Simulation summary

| crystal | symmetry | theory | bulk elastic modulus [GPa] | experiment |
|---|---|---|---|---|
| simple cubic germanium | No. 221 | PBE+D3(BJ) | 77 | Ge (Fd-3m): bulk modulus 77.8 GPa (single crystal, 298 K, from single-crystal stiffnesses) |
| Ir1 O4 Sn1 | No. 65 | MACE-MPA-0 (machine-learned potential) | 194 | - |
| 1T-SnSe2 | P-3m1 | MACE-MPA-0+D3(BJ) (machine-learned potential) | 27 | - |
| ordered Ta₀.₂₅Nb₀.₇₅N | No. 12 | PET-OMat-S (machine-learned potential) | 287 | - |